Calculated properties

Formula & Symmetry & Case & Method & Remark & Result \\
\hline
CsRbS & R-3m & - & vdW-DF & - & V/N 44 A^3/atom \\
InMgF3 & Pm-3m & - & vdW-DF-cx & without LO-TO splitting & top zone-centre optical mode 435 1/cm \\
Cd2Zn3SSe4 & Cm, #8 & - & MACE-MPA-0 (machine-learned potential) & - & V/N 25 A^3/atom \\
BVO4 & I41/amd, #141 & keeping the BTaO4 lattice & LDA & - & calculated band gap 0.8 eV \\
ordered Ba0.5Ca0.5As & P-6m2, #187 & - & PBEsol & - & B_0 43 GPa \\
InB4P5 & Imm2, #44 & - & OFR2 & - & V/N 14 A^3/atom \\
NbTa3 & P42/mmc & - & HSE06 & - & formation energy 0.0 eV per atom \\
Ti2CoPb & F-43m, #216 & - & PBEsol & - & frequency of the lowest Γ-point optical mode (negative values denote imaginary frequencies) 153.6 1/cm \\